DFT results

PET-OMat-S (machine-learned potential) run on tetragonal intermetallic IrCuZnGa (space group I-4m2, No. 119) finished: shear modulus (Hill average) = 52.75 GPa, Young's modulus (Hill average) = 142.8 GPa, elastic constant C11 = 205.0 GPa, elastic constant C12 = 136.1 GPa, elastic constant C13 = 145.8 GPa, elastic constant C33 = 202.7 GPa
MACE-MPA-0 (machine-learned potential) run on Ti6Ga2N (space group Fm-3m) (remark: doubtful: the cell is unstable against strain in DFT) finished: shear modulus (Hill average) = 52.16 GPa, Young's modulus (Hill average) = 138.8 GPa, elastic constant C11 = 163.4 GPa, elastic constant C12 = 123.6 GPa, elastic constant C44 = 97.17 GPa, Poisson's ratio (Hill average) = 0.331